LiEuN (space group P4_2/mmc) (low: 30, high: 60, field: 5) was studied in UppASD, where its average magnetic entropy change between 30 and 60 K for a field change of 5 T equals 14.9 J/(kg K), its peak magnetocaloric entropy change per unit mass in an applied field of 5 T equals 21.1 J/(kg K) and its Monte Carlo estimate of the magnetic ordering temperature TC equals 53 K.